Simulation summary

A neutral Bi interstitial (Bi(i)) in BiLaNa2Te4 (space group No. 10) (32-atom host supercell) was studied in r²SCAN, where its net magnetic moment of the simulation cell (spin only) equals 1 μB and its largest single-site spin moment (m_max) equals 0.272 μB.
the TaMg2N3 (010) surface (space group No. 12) (film 13.9 angstroms in thickness) was studied in HSE (remark: doubtful: it includes the strain energy of another functional's geometry), where its γ_surf equals 3.31 J/m².